Simulation summary

According to PBEsol, LiMgFeO3 (Imm2) (remark: doubtful: it relaxed to a cell whose proportions differ from the given one's by over 8%) has a reciprocal of the direction-averaged inverse hole effective mass of 1.539 m0 and a maximum local spin moment of 3.807 μ_B. According to r2SCAN, CdBe<sub>3</sub>S<sub>3</sub>Se (Pmm2, orthorhombic) has a heat of formation of -0.99 eV per atom. At the vdW-DF2 level, MoF<sub>6</sub> (P-31m, trigonal) shows a computed band gap of 3.67 eV. At the MS2 level, RuCuAl<sub>4</sub> (C2/m, monoclinic) shows a DOS within ~0.2 eV of E<sub>F</sub> of 0.216 states/eV per atom. According to PBEsol, RuIrCo (P3m1, trigonal) (under 8 GPa) has a (V − V<sub>0</sub>)/V<sub>0</sub> of -2.425 %. According to HISS, Ti<sub>2</sub>TaV<sub>3</sub>C<sub>4</sub> (P-3m1, trigonal) (under 4 GPa) (remark: doubtful: the cell isn't fully relaxed) has a magnetization M of 0.30 μB per atom. At the r2SCAN level, ZnSnSb<sub>2</sub> (I-42d, tetragonal) (+1.6% strain applied along the [110] axis) shows a mean transverse normal strain of -0.393 %. At the CHGNet 0.3.0 (machine-learned potential) level, M-Nb2O5 (I4/mmm) (+2% uniaxial strain along [110]) shows a total energy per atom referenced to zero strain of 3.795 meV per atom and a stress along the uniaxial loading direction (positive for tension) of 3.967 GPa. According to PBEsol+DMFT, InPd<sub>4</sub>BiSb<sub>2</sub> (P1, triclinic) has a computed band gap of 0.00 eV. According to r2SCAN, AlAsO<sub>4</sub> (C222<sub>1</sub>, orthorhombic) has a computed minimum direct band gap of 4.867 eV. At the HSE06 level, MgCd<sub>2</sub>ZnS<sub>4</sub> (P-42m, tetragonal) (fixed MgCd<sub>2</sub>ZnSe<sub>4</sub> cell) shows a computed minimum direct band gap of 2.363 eV. At the WC level, B1 RbF (-1% strain applied along the [001] axis) shows a CBM effective mass of 0.47 m0. At the mBJ level, Zn<sub>2</sub>Ga<sub>3</sub>AlO<sub>8</sub> (R-3m, rhombohedral) (remark: doubtful) shows a reciprocal of the direction-averaged inverse hole effective mass of 2.337 m0. According to vdW-DF2, InCo<sub>4</sub>NiSe<sub>8</sub> (F-43m, cubic) has a mean atomic volume of 21.1 Å3/atom. According to LDA, HfTiN (P4/nmm, tetragonal) has a DOS within ~0.2 eV of E<sub>F</sub> of 0.532 states/eV per atom. At the HSE06 level, CoPt<sub>3</sub>Al<sub>12</sub> (P4/mmm, tetragonal) (-2.25% biaxial strain in (001), no Poisson relaxation) shows a DOS within ~0.4 eV of E<sub>F</sub> of 0.294 states/eV per atom.